Relaxed structures from a DFT study of the aqueous cleavage of the Sn-O bond of Sn(OH)3-OSn(OH)3 (a cluster model of SnO2) by OH⁻; 3 further explicit waters, hydrolysis

They can include metastable forms and fragments. Learned potentials proposed many of the starting structures.

The products' complex (13 H, 11 O and 2 Sn atoms, charge -1, singlet), relaxed in B3LYP-D4 in a continuum of water:
26
pbc="F F F"
O -1.014 -0.408 -3.788
Sn 0.164 0.151 -2.2
O -0.115 -1.613 -1.124
O -1.384 0.871 -1.038
O 1.639 0.64 -0.534
Sn -0.39 -0.152 2.615
O 1.415 -0.573 1.797
O -1.306 -1.376 3.907
O -1.386 1.248 1.622
O 0.556 2.084 -2.788
O 0.295 1.021 4.133
O -1.012 -1.699 1.19
O 1.848 -0.621 -3.091
H -1.923 -0.098 -3.656
H 0.659 -2.192 -1.2
H -1.673 1.729 -1.382
H 2.128 -0.235 2.363
H -1.253 -1.006 4.803
H -1.378 1.065 0.639
H 1.244 2.08 -3.471
H 1.652 1.588 -0.328
H 0.683 1.841 3.789
H -0.626 -1.64 0.203
H 1.602 -1.052 -3.923
H 1.548 0.16 0.347
H -1.974 -1.812 1.117

The reactants' complex (13 H, 11 O and 2 Sn atoms, charge -1, singlet), relaxed in B3LYP-D4 in a continuum of water:
26
pbc="F F F"
O -0.803 3.03 0.718
Sn -1.27 1.456 -0.504
O -1.831 2.713 -2.016
O -3.1 1.058 0.316
O -0.313 0.15 0.921
Sn 1.187 -1.383 0.924
O 2.608 -2.807 0.584
O -0.115 -2.585 1.945
O 2.021 -0.658 2.638
O -1.43 -0.239 -1.681
O 0.131 -2.088 -0.931
O 2.237 -0.092 -0.314
O 0.758 1.639 -1.384
H -0.358 2.702 1.515
H -2.79 2.855 -1.985
H -3.307 1.72 0.993
H 2.353 -3.638 1.013
H -0.71 -3.036 1.327
H 1.476 0.054 3.006
H 1.416 0.939 -0.979
H 0.749 -2.322 -1.643
H -0.495 -1.354 -1.306
H 2.768 -0.581 -0.961
H 1.145 2.513 -1.208
H -0.945 -0.033 1.636
H -1.381 -0.015 -2.623
